SiBrCH3* → CH3* + SiBr* on the Si-terminated TiSi(210) surface (b < c < a) / harmonic transition-state theory on rev-vdW-DF2 (remark: this method missed its lab check on barriers) / log10 of the forward rate constant in s⁻¹ (200 °C): 0.8 / log10 of the forward rate constant in s⁻¹ (300 °C): 3.0 / log10 of the forward rate constant in s⁻¹ (400 °C): 4.5 / log10 of the backward rate constant in s⁻¹ (300 °C, per site at unit coverages): 9.0
gas-phase reaction Ga(acac) + H2O → Ga(OH) + Hacac, acac: acetylacetonato / r2SCAN-D4//PBE0-D3(BJ) (remark: not checked against measurements) / reaction enthalpy at 298 K: 52.5 kJ/mol
amorphous Ga-Zn oxide (Ga:Zn = 1:5), Ga atom (bonded to 4 O; 3.55 Å from the defect) at interstitial H (charge -1; as H on metal; nearest metals Zn at 1.6 Å, Zn at 1.8 Å, Zn at 1.9 Å, Zn at 3.3 Å and Zn at 3.4 Å) / HSE06 on r2SCAN geometries (remark: such values missed their lab check; a learned potential made the glass; usually not the lowest form at this charge) / quadrupole coupling C_Q of ⁷¹Ga: -23.5 MHz
the reaction Rh(acac)(CO)2* → Rh(acac)(CO)* + CO* on Rh(111) precovered with 6.4 CH3 per nm², 1.57 nm² cell, acac: acetylacetonate / rev-vdW-DF2 / Rh-C distance in the transition state (breaking bond): 2.21 Å / magnitude of the transition state's imaginary frequency (rigid slab): 30 cm-1 / net Bader charge on the adsorbate in the transition state: -0.54 e / zero-point correction to the forward barrier: -0.03 eV
Ag single atom on pristine GaS monolayer, free-standing / rev-vdW-DF2 on r2SCAN+rVV10 geometries (remark: not checked against measurements) / barrier to pass through the sheet from where it lands: 1.35 eV
gaseous SiHMe, name: hydrido(methyl)silicon / CCSD(T)//ωB97X-D3(BJ) (remark: not checked against measurements) / vertical ionization energy: 8.80 eV / adiabatic ionization energy: 8.39 eV / vertical electron affinity: 0.62 eV / anion vertical detachment energy: 0.74 eV
single gas-phase pair of neutral Zn atoms, best candidate found for the electronic ground state / scalar-relativistic r2SCAN / energy of the next electron configuration found above the lowest (0.7 Å apart): 0.22 eV / energy of the next electron configuration found above the lowest (0.8 Å apart): 0.52 eV / energy of the next electron configuration found above the lowest (0.9 Å apart): 0.67 eV / energy of the next electron configuration found above the lowest (1 Å apart): 0.62 eV / energy of the next electron configuration found above the lowest (1.1 Å apart): 0.19 eV / energy of the next electron configuration found above the lowest (1.2 Å apart): 0.62 eV
amorphous InGaZnO4, In atom (neighbours O at 2.05, 2.08, 2.12, 2.13 and 2.45 Å; nearest metal Ga at 3.03 Å; 4.11 Å from the defect) at an O vacancy (charge +1; the missing O was bonded to 1 In and 3 Zn; nearest metals Zn at 2.0 Å, In at 2.1 Å, Zn at 2.2 Å, Zn at 2.5 Å and Zn at 3.4 Å) / r2SCAN meta-GGA (remark: a learned potential made the glass; it may ionize in a larger cell; this form is never the stable one in HSE06) / net s spin on the atom (in its PAW sphere): 0.004 electrons / net p spin on the atom (in its PAW sphere): 0.001 electrons / net d spin on the atom (in its PAW sphere): 0.000 electrons